Experiment gives YTaO4 (phase not stated) an optical gap of 5.0 eV (luminescence excitation spectrum). YTaO4 [I41md] was studied in HSE06 hybrid DFT, where its calculated electronic band gap equals 4.86 eV.